First-principles data

formula; symmetry; case; functional; remark; result
aqueous [Ba(NO3)(OH)(H2O)7]; -; "roughly tricapped trigonal prismatic, singlet, ligand bound by 1 O; ligand, in any protonation state: nitrate"; B3LYP-D4/C-PCM with 12 explicit outer waters; -; "mean Ba–O_ligand bond distance 2.802 angstrom; average Ba–OH₂ bond length 2.864 angstrom; Ba–O(H) bond length (avg.) 3.386 angstrom; number of solute–outer water hydrogen bonds with the solute as donor 8; H-bond count with outer waters (solute as acceptor) 7"
(101)-oriented alpha-cristobalite SiO2 with 4.9 Q3 Si-OH surface sites per nm²; -; "band of the O-C stretch of CH2 bonded to C and O (mixed with the C-C stretch of CH3 bonded to C; the 3rd highest in wavenumber of 3 such; one mode per cell) at the reacting site after the step O-H* + Hf(OEt)4 → O-Hf(OEt)3* + EtOH, 1.6 nm² cell"; r2SCAN+rVV10; "such values missed their lab check in r2SCAN+rVV10; the product may have lower forms"; ν̃_harm 1075 cm⁻¹
isolated Mo adatom at the A step of stepped Ag(111) (square microfacet); -; -; transition-state theory on PBEsol with r2SCAN+rVV10's prefactor; "the same calculation in r2SCAN+rVV10 missed its lab check on barriers; the adatom is metastable, as it's lower once it enters or rearranges the surface; the prefactor is assumed, and may be tenfold off"; "single-path rate of adatom descent at the step via atomic exchange at 25 °C 3.1e+08 s⁻¹; single-path rate of adatom descent at the step via atomic exchange at 100 °C 1.6e+09 s⁻¹; single-path rate of adatom descent at the step via atomic exchange at 250 °C 1.1e+10 s⁻¹; single-path rate of adatom descent at the step via atomic exchange at 400 °C 3e+10 s⁻¹"
3C-gallium(III) phosphide; -; Ga_P defect, net spin 2 μB at charge 0 and 1 μB at charge -1; HSE06; the spin is unsure; "generalised configuration coordinate offset ΔQ between the 0 and -1 charge states 2.27 amu^½ Å; max. atomic displacement, 0/-1 0.12 angstrom"
an O vacancy near the interface of amorphous SiO2 on amorphous InGaZnO4 (model 2); -; 1.7 Å into the amorphous SiO2 from interface 1; r2SCAN; "one site in one model; one charge is only metastable; includes a wider rearrangement of the stack; the same calculation in HSE06 missed its lab check"; ε(0/-1) − E_VBM, a-InGaZnO4 2.99 eV
Au diffusing along the Σ11 (113)[1-10] STGB of fcc Rh; -; -; PBEsol; the same calculation in r2SCAN missed its lab check; segregation energy referenced to the solute's lowest-energy site in bulk Rh (negative values favor segregation) -0.32 eV
disilicon dinitride oxide; Cmc2_1, No. 36; Sb_Si defect, net spin 1 μB at charge 0 and 0 μB at charge -1; r2SCAN; -; "generalised configuration coordinate offset ΔQ between the 0 and -1 charge states 3.34 amu^½ Å; max. atomic displacement, 0/-1 0.33 angstrom"
monoclinic hafnium dioxide; P2_1/c, No. 14; Ba_Hf–Cu_i, in its lowest form at each charge; HSE06; not checked against measurements; "Ω_rel for q = -3 with EF at the valence-band maximum 30.7 Å³; relaxation volume (charge state -3, electron reservoir at the CBM) 30.5 Å³; slope of defect formation energy vs. (001) biaxial tensile strain, charge state -3, Fermi level at VBM -697 meV/%; dE_f/dε (uniaxial stress ∥ [100], tensile ε > 0, q = -3, EF = E_VBM) -365 meV/%"
amorphous oxide of Ga and Zn in the atomic ratio 1:2; -; "O atom (bonded to 1 Ga and 3 Zn; 3.76 Å from the defect) at an O vacancy holding one H (charge -1; as H on metal; the missing O was bonded to 1 Ga and 2 Zn; nearest metals Zn at 1.3 Å, Zn at 2.0 Å, Ga at 2.7 Å, Ga at 3.2 Å and Ga at 3.4 Å)"; LAK on r2SCAN geometries; "such values missed their lab check; a learned potential made the glass; metals trap two of the electrons, and in HSE06 such forms are almost never as stable as charge +1"; ¹⁷O quadrupole coupling constant (C_Q) -2.42 MHz
amorphous oxide of In and Ga in the atomic ratio 1:1; -; "O atom (of a hydroxyl; neighbours Ga at 2.12 Å (which has 4 O), In at 2.15 Å (6 O), In at 2.24 Å (6 O); H at 0.978 Å; 0.98 Å from the defect) at an O vacancy holding two H (charge +2; as one H on metal and a hydroxyl; the missing O was bonded to 2 In and 2 Ga; nearest metals Ga at 2.0 Å, In at 2.3 Å, Ga at 2.3 Å, In at 3.0 Å and In at 3.3 Å)"; LAK ΔSCF on r2SCAN geometries; "a learned potential made the glass; without the cell's charged background, about 0.2 eV higher per unit of positive charge"; O 1s core-level shift (CLS) from the mean O binding energy in the pristine film 1.32 eV
cristobalite-like germanium(IV) selenide; I-42d, No. 122; Ni_Ge defect, with the pure elements as reservoirs; HSE06; "a hybrid suits this metal reservoir poorly; not checked against measurements"; "energy of defect formation with the Fermi level at the gap centre 1.00 eV; favored charge state for the Fermi level at the gap center -2 e; E_form at the VBM (q = +1) 1.69 eV; E_form at the VBM (q = 0) 1.78 eV; E_form at the VBM (q = -1) 2.25 eV; E_form at the VBM (q = -2) 3.44 eV"
amorphous In-Ga-Zn-O (In:Ga:Zn = 2:3:1); -; Zn atom (bonded to 5 O at 1.94 to 2.18 Å), defect-free, quenched sample 4; r2SCAN with semicore states; "such values missed their lab check; a learned potential made the glass; the sign means little, as η is near 1"; ⁶⁷Zn quadrupolar coupling constant C_Q 15.2 MHz
bare GaN (10-10) substrate; -; C atom (bonded to O and 2 C) of intact adsorbed hexafluoroacetylacetone (enol), coverage 1.01 per nm²; PBEsol ΔSCF on r2SCAN+rVV10 geometries; "not checked against measurements; at best metastable, as a reacted form is lower; less sure, as electrons probably drifted into a level that the hole pulls down"; C 1s core-level shift vs. gas-phase hexafluoroacetylacetone (reference C bonded to O and 2 C, 1.31, 1.36 and 1.52 Å from its non-H neighbours) -2.34 eV
gaseous Ta(SiMe3)Cl4; -; name: tetrachloro(trimethylsilyl)tantalum; binary-encounter-Bethe (BEB) theory on G0W0 levels//ωB97X-D3(BJ); not checked against measurements; "total electron-impact ionization cross section Q_ion(70 eV) 31.7 Å²; total electron-impact ionization cross section Q_ion(100 eV) 30.2 Å²; total electron-impact ionization cross section Q_ion(200 eV) 23.2 Å²; total electron-impact ionization cross section Q_ion(500 eV) 13.3 Å²; total electron-impact ionization cross section Q_ion(1000 eV) 7.95 Å²"
interstitial Ag in amorphous Si4O5N2; -; charge 0, mean over cells; r2SCAN; "not checked against measurements; a learned potential made the glass; charge or spin leaves the guest in some cells"; energy barrier to migrate 10 Å from the most stable site 1.93 eV
amorphous oxide of In and Zn in the atomic ratio 2:1; -; "O atom (bonded to 3 In and 1 Zn; 3.31 Å from the defect) at an O vacancy with one H 2.5 Å away (charge -1; as H on metal; the missing O was bonded to 4 In; the metals nearest to the vacant site are In at 1.6 Å, In at 1.9 Å, In at 2.4 Å, In at 2.6 Å and Zn at 3.6 Å)"; r2SCAN; "such values missed their lab check; a learned potential made the glass; it may ionize in a larger cell; metals trap two of the electrons, and in HSE06 such forms are almost never as stable as charge +1"; "¹⁷O quadrupole coupling constant (C_Q) 1.83 MHz; EFG asymmetry parameter η 0.75"
amorphous In-Zn oxide (In:Zn = 1:3); -; "Zn atom (bonded to 4 O; 3.30 Å from the defect) at an O vacancy (charge +2; the missing O was bonded to 1 In and 3 Zn; nearest metals Zn at 2.2 Å, Zn at 2.4 Å, Zn at 2.4 Å, In at 2.6 Å and Zn at 3.1 Å)"; HSE06 on r2SCAN geometries; "such values missed their lab check; a learned potential made the glass"; ⁶⁷Zn quadrupolar coupling constant C_Q -16.1 MHz
cluster of 6 Fe atoms on a MoTe2 monolayer; -; unreacted with the surface; rev-vdW-DF2; "the same calculation in r2SCAN+rVV10 missed its lab check; a larger cell may hold a lower, longer shape; the flat form isn't level"; energy of the non-flat (heaped or upright) geometry referenced to the flat-lying geometry -0.85 eV
a shorted capacitor of tetragonal (P4mm) PbZr0.5Ti0.5O3 (001) between Ir(001) electrodes; -; 17 cation planes thick, ending in (Zr,Ti)O2, ordered alloy, fcc Ir strained to fit the film, abrupt single-domain model, planes counted from the interface that the polarization points away from; r2SCAN+rVV10; not checked against measurements; "local density of states at the Fermi energy in cation plane 1 0.049 per eV per cation; local density of states at the Fermi energy in cation plane 2 0.0031 per eV per cation; local density of states at the Fermi energy in cation plane 3 0.00066 per eV per cation; local density of states at the Fermi energy in cation plane 4 0.00013 per eV per cation; local density of states at the Fermi energy in cation plane 5 2e-05 per eV per cation; local density of states at the Fermi energy in cation plane 6 7.9e-06 per eV per cation"
interstitial H near the interfaces of HfO2 on an interfacial SiO2 layer on Si(110); -; 6.5 Å into the Si from interface 1, the upper (110) face of Si against SiO2, bonded to 2 Si at charge +1, bonded to 1 Si at charge -1, Fermi level at the VBM of Si, against H2 molecules; r2SCAN; "one site in one model; not checked against measurements"; "formation energy for a defect charge of +1 1.05 eV; formation energy for a defect charge of 0 1.74 eV; formation energy for a defect charge of -1 2.18 eV"
antipolar o-ZrO2 (Pbca) with 3.12% of cation sites occupied by Ga and 3.12% by V; -; stress-free, one quasi-random Zr30GaVO64 cell; r2SCAN+rVV10; -; "mean net Bader charge of Ga 2.02 e; mean net Bader charge of Zr 2.69 e; mean net Bader charge of V 2.33 e; mean net Bader charge of O -1.33 e"
monoclinic ZrO2; P21/c; Al on Zr's site next to Cl on O's site, charge +1, spin 1/2, on the O site with 3 Zr at a mean 2.09 Å, about C1 symmetry, nucleus: O with 4 Zr at 2.14 to 2.41 Å, 2.51 Å from the atom with the most spin; r2SCAN on HSE06 geometries; "this charge is never the stable one; in a test radical the isotropic part was over 25% off the all-electron value"; "isotropic ¹⁷O hyperfine constant A_iso -7.80 MHz; ¹⁷O anisotropic hfi parameter (A∥ − a)/2 -5.88 MHz"
O at the bcc W Σ9 (221)[1-10] symmetric tilt GB; -; one solute atom per 0.90 nm²; PBEsol; the same calculation in r2SCAN missed its lab check; segregation energy at the most stable site, relative to an interstitial site in bulk W (negative = favorable segregation) -3.47 eV
O vacancy filled by one H in amorphous In-Sn-Zn oxide, In:Sn:Zn atomic ratio 4:1:1; -; charge +1, with H bonded to Zn at 1.77 Å, In at 1.84 Å, and 2.85 Å from the nearest O; r2SCAN; "a learned potential made the glass; this method's wavenumbers just missed their lab check"; "highest hydrogen mode frequency, harmonic 1490 cm⁻¹; q_Bader(H) -0.40 e"